With PBE+D3, we obtain for the (010) surface of KHS in P21/m (9.7 Å film) an IP of 4.91 eV.
With r2SCAN+D3(BJ), we obtain for a neutral hydrogen vacancy in HLuS in P4/nmm (pure-element reservoirs, 24-atom supercell) a defect formation energy of 1.33 eV.
Calculations on Cd6TeS3Se2 in Cm with SevenNet-l3i5 (machine-learned potential) yield an aggregate shear-wave velocity VS of 1.657 km/s and a Debye temperature (elastic) of 181.0 K.
With SCAN, we obtain for S substituting for Br (6-fold site) in Li6VBr8 in I4/mmm (1 in 16) a total magnetic moment per cell of 5 μB and a maximum atom-resolved spin moment of 2.273 μB.
With PBEsol, we obtain for Bi substituting for Sn in rock-salt SnSe in Fm-3m (12.5% Bi) a computed gap between the highest occupied and lowest unoccupied levels of 0.000 eV.
Calculations on CoGe2Pt in Pmn2_1 with MACE-MPA-0 (machine-learned potential) yield a frequency of the lowest Γ-point optical mode (negative values denote imaginary frequencies) of 62.42 cm-1.
Calculations on a 2D slab of ordered In0.5Ga0.5O in P3m1 (N = 2 layers) with LDA yield a mean density of states in a window of roughly ±0.2 eV centred on EF of 0.125 states/eV per atom.
Calculations on a neutral niobium vacancy (next to 3 S and 3 Se) in ordered NbS1.5Se0.5 in P3m1 (24-site supercell) with LDA yield a mean density of states in a window of roughly ±0.4 eV centred on EF of 0.569 states/eV per atom.